First-principles data

Within r2SCAN, a (001)-oriented surface of Y4Ni3Cu (Pmm2) (top layer Y, then Ni) is found to have a work function of 2.79 eV.